PET-OMat-S (machine-learned potential) gives Ti2BSn (space group P63/mmc) a lowest optical phonon at the zone centre (negative if imaginary) of 66.85 cm⁻¹.
PET-OMat-S (machine-learned potential) gives ZrHfSi2O8 (space group Pmmm) a lowest optical phonon at the zone centre (negative if imaginary) of -281.6 cm⁻¹.
PBE+D3(BJ) gives MoWS2Te2 (space group P-6m2) (+0.75% shear strain between [11-20] and [0001]) a lowest optical phonon at the zone centre (negative if imaginary) of 29.97 cm⁻¹.
PET-OMAD-S (machine-learned potential) predicts that strontium subnitride (space group R-3m) (+0.8% uniaxial strain along [0001]) has a lowest optical phonon at the zone centre (negative if imaginary) of 104.3 cm⁻¹.
SevenNet-l3i5 (machine-learned potential) predicts that Ga2Cu9Au (space group P3m1) has a lowest optical phonon at the zone centre (negative if imaginary) of 20.12 cm⁻¹.
PET-OMat-S (machine-learned potential) predicts that V2Al3As3 (space group R32) has a lowest optical phonon at the zone centre (negative if imaginary) of 57.10 cm⁻¹.
GGA-PBE gives zinc-blende ZnSe (space group F-43m) (+2% biaxial strain in the (111) plane, other dimensions held) a lowest optical phonon at the zone centre (negative if imaginary) of 179.6 cm⁻¹.
LDA predicts that 2H beta-gallium selenide (at 0.5 GPa) has a lowest optical phonon at the zone centre (negative if imaginary) of 21.59 cm⁻¹.